Simulation summary

reaction Ru(EtCp)(dmpd)* → Ru(EtCp)* + dmpd* on Ru(0001) precovered with 0.6 dmpd per nm², 1.59 nm² cell, dmpd: 2,4-dimethylpentadienyl
functional: harmonic transition-state theory on optB88-vdW//rev-vdW-DF2
remark: the same calculation in rev-vdW-DF2 missed its lab check on clean surfaces' barriers; the path may rise further; any barrier to entering the layer is left out; only an estimate, as no saddle converged; may be too fast, as any rise to the separated fragments isn't counted; further bonds break past the saddle
log10 of the reactive sticking coefficient at 300 °C, neglecting site blocking by the layer: -1.8